DFT-PBEsol run on W4Co (I4/m) finished: calculated density = 17.79 g/cm3, average nearest-neighbour interatomic distance = 2.658 Å, cell length a = 6.868 Å, cell length c = 3.143 Å, mean Co–neighbor distance (8 nearest neighbors) = 2.670 Å
DFT (r2SCAN) run on Ni (Fm-3m, No. 225) finished: total magnetic moment per atom = 0.72 μB per atom [expt.: saturation moment per atom 0.6 μB (fcc)]
AM05 run on Fe1 Ni4 Pd1 (P-3m1, No. 164), 1/1 SL (remark: doubtful: it includes the strain energy of another functional's geometry) finished: ΔE_f = 0.06 eV atom⁻¹
DFT-PBEsol run on Al1 Cu2 Sc4 Zn1 (R-3m, No. 166) finished: ΔE_f = -0.33 eV atom⁻¹
DFT (LDA) run on As1 P1 Ru3 (P-3m1, No. 164), 2/2 SL finished: ΔE_f = -0.30 eV atom⁻¹
TPSS run on MgTaPtAu (P4/mmm), 2 + 2 superlattice finished: density of states within about 0.4 eV of the Fermi energy = 0.551 states/eV per atom
DFT (LDA) run on Co1 Cr3 Nb2 (R-3m, No. 166) finished: theoretical bandgap energy = 0.00 eV
PET-OMat-S (machine-learned potential) run on Ru1 Te2 (Pa-3, No. 205) finished: ΔE_f = -0.32 eV atom⁻¹ [expt.: formation enthalpy -179 kJ/mol, or -0.618 eV/atom (pyrite type, 298 K)]